[DFT-PBEsol] AgCu3Se6Si2 in P1, #1: E_form = -0.3 eV per atom